{"formula": "Zr5Pd6Sn9", "sg": "R3m", "case": "(0001) surface", "xc": "DFT (r2SCAN)", "ΔE_ads(CO) at the r²SCAN level [eV]": -0.27}
{"formula": "RuO2", "sg": "Pa-3", "case": "(111) surface", "xc": "DFT (r2SCAN)", "ΔE_ads(CO) at the r²SCAN level [eV]": -1.52}
{"formula": "monoclinic Mo15 N16", "sg": "Cm, No. 8", "case": "(2 4 1̄) surface", "xc": "DFT (r2SCAN)", "ΔE_ads(CO) at the r²SCAN level [eV]": -1.72}
{"formula": "Cu2VI5", "sg": "Cm", "case": "(20-1) surface, slab: large", "xc": "DFT (r2SCAN)", "ΔE_ads(CO) at the r²SCAN level [eV]": -0.72}
{"formula": "Pd5B2", "sg": "C2/c", "case": "(100) surface", "xc": "DFT (r2SCAN)", "ΔE_ads(CO) at the r²SCAN level [eV]": -1.50}
{"formula": "orthorhombic Al3 Ir3 Si2 W1", "sg": "Cmmm, No. 65", "case": "(1 0 0) surface, slab: large", "xc": "DFT (r2SCAN)", "ΔE_ads(CO) at the r²SCAN level [eV]": -1.35}
{"formula": "trigonal C2 Ga2 Ta1 Ti2", "sg": "P3̄m1, No. 164", "case": "(0001) surface, slab: large", "xc": "DFT (r2SCAN)", "ΔE_ads(CO) at the r²SCAN level [eV]": -0.57}
{"formula": "tetragonal Bi4 Pb3 Pd3", "sg": "I4/m, No. 87", "case": "slab: large", "xc": "DFT (r2SCAN)", "remark": "−0.85 eV on another face", "ΔE_ads(CO) at the r²SCAN level [eV]": -1.47}
{"formula": "tetragonal Al1 Pt2 Ru2 Ti2", "sg": "I4/mmm, No. 139", "case": "(0 0 1) surface, slab: large", "xc": "DFT (r2SCAN)", "ΔE_ads(CO) at the r²SCAN level [eV]": -1.43}
{"formula": "monoclinic Hf16 Li8 N21", "sg": "C2/m, No. 12", "case": "(0 0 1) surface, slab: large", "xc": "DFT (r2SCAN)", "ΔE_ads(CO) at the r²SCAN level [eV]": -0.42}
{"formula": "triclinic Au1 La1 Mn2 O12 Te2", "sg": "P1̄, No. 2", "case": "(0 0 1) surface", "xc": "DFT (r2SCAN)", "ΔE_ads(CO) at the r²SCAN level [eV]": -2.36, "ΔE_ads(NO) at the r²SCAN level [eV]": 1.92, "E_ads(CO) − E_ads(NO) (r2SCAN) [eV]": -4.28}
{"formula": "monoclinic B4 Pd7", "sg": "C2/c, No. 15", "case": "(1 1 1̄) surface, slab: large", "xc": "DFT (r2SCAN)", "ΔE_ads(CO) at the r²SCAN level [eV]": -1.38}
{"formula": "rhombohedral B2 Pd3", "sg": "R3̄c, No. 167", "case": "(011̄2) surface, slab: large", "xc": "DFT (r2SCAN)", "ΔE_ads(CO) at the r²SCAN level [eV]": -1.11}
{"formula": "orthorhombic Hf4 O12 Sc1 Ta1", "sg": "Cmm2, No. 35", "xc": "DFT (r2SCAN)", "ΔE_ads(CO) at the r²SCAN level [eV]": -0.64}